First-principles data

With detailed balance with unit sticking on optB88-vdW//rev-vdW-DF2, we obtain for the aluminum acetylacetonate species Al(acac)(CH3)2 on Pt(111) (acac: acetylacetonate) (remark: the same calculation in rev-vdW-DF2 missed its lab check on binding energies; a bond is so stretched that an adsorbate may be little more than its pieces; some starts fell apart, so it may be short-lived) a common logarithm of the desorption rate coefficient k_des in s⁻¹ at 200 °C of 2.1, a common logarithm of the desorption rate coefficient k_des in s⁻¹ at 300 °C of 5.2 and a common logarithm of the desorption rate coefficient k_des in s⁻¹ at 400 °C of 7.4.

With detailed balance with unit sticking on r2SCAN+rVV10//rev-vdW-DF2, we obtain for CH3Cl adsorbed on the Rh(100) surface (remark: the same calculation in rev-vdW-DF2 missed its lab check on binding energies) a common logarithm of the desorption rate coefficient k_des in s⁻¹ at 200 °C of 7.0, a common logarithm of the desorption rate coefficient k_des in s⁻¹ at 300 °C of 8.3 and a common logarithm of the desorption rate coefficient k_des in s⁻¹ at 400 °C of 9.2.